- silicon segregated at the Cu(111)∥Al-terminated wz-AlN(0001) coincidence interface, one solute atom per 0.72 nm², matched at 13:9 surface cells, rotated by 13.9°, AlN strained by -2.2% and -2.2%: r2SCAN (remark: not checked against measurements; an idealized interface, with no sites tried inside the AlN; the conductor would break within itself first) free-surface segregation energy of a solute from a substitutional site in bulk Cu to the Cu fracture surface (negative if bound) -0.43 eV
- Ge at the Cu/SiO2 coincidence phase boundary, (111) plane of Cu against the O-terminated (0001) plane of α-quartz SiO2, one solute atom per 0.66 nm², matched at 4:1 surface cells, rotated by 0°, SiO2 strained by 2.8% and 2.8%: r2SCAN (remark: not checked against measurements; an idealized interface, with no sites tried inside the SiO2; the conductor would break within itself first; the bare oxygen-rich face may have a lower form) free-surface segregation energy of a solute from a substitutional site in bulk Cu to the Cu fracture surface (negative if bound) -0.99 eV
- Nb-doped Σ11 (113)[1-10] symmetric tilt grain boundary in fcc Cu, one solute atom per 0.85 nm²: r2SCAN (remark: not checked against measurements) free-surface segregation energy, ΔE_seg^FS, relative to substitutional solute in bulk Cu, with the solute where cleavage leaves it (negative = segregation favored) 0.52 eV